hybrid DFT (HSE06) gives monoclinic Pd₂AsTe(010) (P2₁/c) (film thickness 9.7 Å) a workfunction of 5.04 eV.

HSE12s+SOC predicts that monoclinic Ca₃Pd₂As₄ (C2/m) has a N(E) within ~0.2 eV of EF of 0.280 states/eV per atom.

DFT (PBEsol) gives a Cu-for-Co substitution (next to 5 Co, 1 Ru and 8 Si) in tetragonal RuCo₄Si₅ (P4/mmm) (sublattice concentration 1/16) a N(E) within ~0.4 eV of EF of 0.627 states/eV per atom, a degree of spin polarisation around EF of -6.13 % and a maximum local spin moment of 0.491 μB.

hybrid DFT (HSE06) predicts that a neutral vacancy on the Al sublattice (site 5 of 5) in tetragonal La₂AgAl₇ (P4̄m2) (30-atom cell, chemical potentials of the pure elements) (remark: doubtful: it includes the strain energy of another functional's geometry) has a formation enthalpy of 0.85 eV.